{"compound": "V3Zn", "space_group": "Cmmm", "method": "HSE12s", "remark": "without LO-TO splitting", "highest zone-center phonon [cm-1]": 244}
{"compound": "Cs3CuF6", "space_group": "P-1", "system": "6 GPa", "method": "SevenNet-l3i5 (machine-learned potential)", "remark": "doubtful; without LO-TO splitting", "highest zone-center phonon [cm-1]": 494}
{"compound": "Ca2RhPt3", "space_group": "R-3m", "system": "[1-100], [0001] shear strain component = +6.75%", "method": "PBEsol", "remark": "without LO-TO splitting", "highest zone-center phonon [cm-1]": 256}
{"compound": "LiCu2BiS4", "space_group": "I-42m", "system": "+1.5% equibiaxial strain in (001)", "method": "r2SCAN", "remark": "without LO-TO splitting", "highest zone-center phonon [cm-1]": 387}